Compound  Symmetry  Functional  Result
Ac3Th6C7  P-3m1  r²SCAN+rVV10  formation energy -0.3 eV per atom
C-terminated 3C-SiC(111) surface fully covered with H, N and SiH3 in a 1:1:1 ratio (ε = −0.5%)  -  GGA-PBEsol  grafting energy -0.432 eV per site
ScNiP  Pnma  r²SCAN  density 5.39 g/cm³; energy above competing phases -68 meV/atom; cohesive energy 5.30 eV/atom; states at Fermi level 0.05 per eV per atom
PdP2Br2  P21/c  r²SCAN  calculated excess of a free layer's least direct gap over its band gap 0.44 eV; depth of a free layer's highest filled level below the vacuum's 5.61 eV; step in the vacuum level across a free layer 0.00 eV; calculated excess of a free layer's band gap over the crystal's 0.38 eV; net moment of a free layer 0 μB per nm²